Compound & Space group & Method & Volume [Å³ per atom] \\
\hline
InCu$_5$Hf$_2$ & R$\bar{3}$m & r2SCAN meta-GGA & 14.9 \\